Simulation summary

beta-Si3N4 (started as P63) was studied in non-SCC DFTB (tight binding), where its total energy with respect to the P31c structure equals -2.90 meV atom⁻¹.